Simulation summary

Task: estimate the MS2 result for tetragonal SnCdCuAgS₄ (space group I4̄, no. 82).
Answer: calculated bandgap 0.27 eV

Q: What does DFT (PBEsol) give for cubic CdNd (space group Pm3̄m, no. 221)?
A: The calculated bandgap is 0.00 eV.

Task: estimate the r2SCAN meta-GGA result for rhombohedral IrCoLiSi (space group R3̄m, no. 166) (2 + 2 superlattice).
Answer: calculated bandgap 0.00 eV

Task: estimate the HSE06 hybrid DFT result for tetragonal ordered InSe₀.₅S₀.₅ (space group P4/mmm, no. 123) (3 + 3 superlattice).
Answer: calculated bandgap 0.00 eV